| Formula | Symmetry | System | Theory | Remark | Voronoi spin population of the atom [electrons] |
|---|---|---|---|---|---|
| c-Si | - | O<sub>i</sub>–Al<sub>Si</sub> pair, charge 0, spin 1/2, about Cs symmetry, nucleus: Si with 4 Si at 2.36 to 2.37 Å, 3.66 Å from the atom with the most spin, mean of 2 alike | DD-PBE0 on HSE06 geometries | this charge is never the stable one; probably depends on the cell's size; sensitive to the k-mesh | 0.022 |
| 3C-SiC | F-43m | C<sub>i</sub> center, 3C polytype, charge +1, spin 1/2, about D2 symmetry, nucleus: Si with 4 C at 1.88 to 1.90 Å, 3.49 Å from the atom with the most spin, mean of 4 alike | HSE06 | - | 0.001 |